When Ti migration by the vacancy mechanism in Hf [P63/mmc] (on Hf's site, paired with a vacancy of Hf) is calculated with PBEsol on r2SCAN geometries (remark: the same calculation in r2SCAN missed its lab check on differences between solutes), the activation energy of diffusion with equilibrium vacancies is 3.33 eV and the activation energy of diffusion at a fixed vacancy concentration is 0.98 eV.
When Sb diffusion by exchange with a vacancy in trimolybdenum silicide [Pm$\bar{3}$n] (on Mo's site, paired with a vacancy of Mo, rich limits set by the pure elements or spontaneous vacancies, ignoring other compounds) is calculated with optB86b-vdW on r2SCAN geometries (remark: the same calculation in r2SCAN missed its lab check; an upper bound; diffusion in real samples may be far faster), the activation energy of diffusion with equilibrium vacancies (Mo-rich) is 3.47 eV and the activation energy of diffusion with equilibrium vacancies (Si-rich) is 3.06 eV.
When Y migration by the vacancy mechanism in HfC [Fm-3m] (on Hf's site, paired with a vacancy of Hf, rich limits set by the pure elements or spontaneous vacancies, ignoring other compounds) is calculated with DFT (r2SCAN) (remark: this method missed its lab check; a lower path may be missing; diffusion in real samples may be far faster), the activation energy of diffusion with equilibrium vacancies (Hf-rich) is 12.74 eV and the activation energy of diffusion with equilibrium vacancies (C-rich) is 11.30 eV.
When Mg diffusion by exchange with a vacancy in vanadium nitride [P$\bar{6}$m2] (on V's site, paired with a vacancy of V, rich limits set by the pure elements or spontaneous vacancies, ignoring other compounds) is calculated with RPBE on r2SCAN geometries (remark: the same calculation in r2SCAN missed its lab check; a structure wasn't relaxed in its final electronic state; diffusion in real samples may be far faster), the activation energy of diffusion with equilibrium vacancies (V-rich) is 5.91 eV and the activation energy of diffusion with equilibrium vacancies (N-rich) is 3.96 eV.